First-principles data

The (12-35) surface plane of Fe4Ni (space group R-3m) was studied in r2SCAN, where its E_vac − EF equals 4.18 eV.
Nd3S2Br5 (space group Pnma) was studied in r2SCAN+rVV10, where its cell volume per atom equals 27.7 A^3/atom.
Within r2SCAN, the (111) surface plane of SiO2 (space group Pm-3m) is found to have a specific surface energy of 0.67 J/m2. Experiment gives SiO2 (phase not stated) a mean surface energy of 0.307 J/m² (silica).
Ga8CrTa7F48 (space group P1) was studied in r2SCAN, where its bulk modulus K equals 12 GPa.
Gd3CoGe2 (space group Pnma) was studied in r2SCAN, where its largest atomic magnetic moment equals 7.21 Bohr magnetons, its magnetisation μ0M equals 1.78 T and its abs(P(EF)) equals 82 %.
Y16Zr15SnO56 (space group R-3m) was studied in r2SCAN, where its net magnetization equals 0.00 Bohr magnetons per atom.
Within r2SCAN, HoThCo4 (space group F-43m) (remark: 4f levels left out) is found to have a theoretical Eg of 0.00 eV.
Within r2SCAN, ScRh2Al (space group Fm-3m) is found to have a net magnetization of 0.00 Bohr magnetons per atom.
Within r2SCAN, the (02-21) surface plane of CuTaO3 (space group R-3c) is found to have a specific surface energy of 0.88 J/m2.
Within HSEsol, Cd2SnSiAs4 (space group I-4) is found to have a theoretical Eg of 0.92 eV.
Within r2SCAN, H_i in Zr2V2C3 (space group C2/m) is found to have a binding energy of an extra hydrogen atom to the host lattice of 0.56 eV, an excess volume of the cell with one added H atom over the pristine cell of 1.1 Å³ and a ΔM_tot of the cell on adding one H atom of 0.00 Bohr magnetons.
PtSiSb (space group Pbca) was studied in r2SCAN+rVV10, where its theoretical Eg equals 0.20 eV.
Within r2SCAN, La13Ga2 (space group P-1) is found to have a bulk modulus K of 23 GPa.
Within r2SCAN+rVV10, LiBiSn3Te5 (space group R3m) is found to have a net magnetization of 0.00 Bohr magnetons per atom.
Within r2SCAN, Ni27ZnSi26 (space group Pm-3m) is found to have a ΔHf of -0.26 eV per atom.
Ta2Nb3B6 (space group Cmmm) was studied in r2SCAN, where its elongation of the equilibrium morphology equals 1.03, its particle flatness (Wulff model) equals 1.03, its Wulff-shape surface energy Σγ_hkl A_hkl/ΣA_hkl equals 3.14 J/m2, its formation energy at a particle size of 5 nm equals -0.585 eV per atom and its sphericity of the Wulff shape equals 0.94.
CuGe3S8F48 (space group C2/m) was studied in r2SCAN+rVV10, where its density equals 2.93 g/cm^3, its energy above the convex hull of competing phases equals 72 meV per atom and its crystal binding energy relative to isolated atoms equals 3.37 eV per atom.
Be31NiO32 (space group Fmm2) was studied in r2SCAN, where its density equals 3.04 g/cm^3, its energy above the convex hull of competing phases equals 42 meV per atom and its crystal binding energy relative to isolated atoms equals 6.21 eV per atom.
Within r2SCAN, tetragonal Mn2Sb (space group P4/nmm) (remark: the magnetic order is undecided) is found to have a net magnetization of 0.29 Bohr magnetons per atom. In the lab, it shows a saturation moment per atom of 0.624 μB (Cu2Sb (C38) type, extrapolated to 0 K, magnetization).
The (210) surface of YB12 (space group Fm-3m) was studied in r2SCAN+rVV10, where its specific surface energy equals 3.34 J/m2.
Within r2SCAN, MgNi2Pt9 (space group P4/mmm) is found to have a ΔHf of -0.27 eV per atom.
Ti8C2N3 (space group C2/m) was studied in r2SCAN, where its elongation of the equilibrium morphology equals 1.03, its particle flatness (Wulff model) equals 1.05, its percentage of total facet area from the dominant form in the equilibrium morphology equals 59 %, its Wulff-shape surface energy Σγ_hkl A_hkl/ΣA_hkl equals 1.995 J/m2, its formation energy at a particle size of 5 nm equals -1.112 eV per atom and its sphericity of the Wulff shape equals 0.83.
ordered Mg0.8Cd0.2S (space group R3m) was studied in r2SCAN, where its bulk modulus K equals 60 GPa.
HfZrO4 (space group P-4m2) was studied in r2SCAN, where its theoretical minimum direct band gap equals 4.93 eV.
Within a fit to the RPA's screening (on r2SCAN's bands), ordered Mg0.5Cd0.5GeAs2 (space group I-4) is found to have a screening parameter of 1.16 Å⁻¹.
The (10-12) surface plane of Lu4InN3 (space group P63/mmc) was studied in r2SCAN, where its E_vac − EF equals 3.03 eV.
ScWB4 (space group Pbam) was studied in r2SCAN, where its density equals 7.61 g/cm^3, its energy above the convex hull of competing phases equals 117 meV per atom and its crystal binding energy relative to isolated atoms equals 6.74 eV per atom.
Within HSEsol, Hf15VO32 (space group Cm) is found to have a cell volume per atom of 9.6 A^3/atom.
Within r2SCAN, Pt4GaSi3 (space group Pm) is found to have a density of 12.74 g/cm^3, a crystal binding energy relative to isolated atoms of 5.68 eV per atom and a DOS at EF of 0.204 per eV per atom.
Zr4GaN2 (space group Cmcm) was studied in r2SCAN+rVV10, where its cell volume per atom equals 15.5 A^3/atom.
Within r2SCAN, N_i in ordered W0.6875Mo0.3125 (space group Pm) is found to have a binding energy of an extra nitrogen atom to the host lattice of -0.95 eV, an excess volume of the cell with one added N atom over the pristine cell of 7.4 Å³ and a ΔM_tot of the cell on adding one N atom of 0.00 Bohr magnetons.
A neutral Pd vacancy in La2MgPd2 (space group P4/mbm) was studied in r2SCAN, where its total magnetic moment change ΔM upon vacancy formation equals 0.00 Bohr magnetons.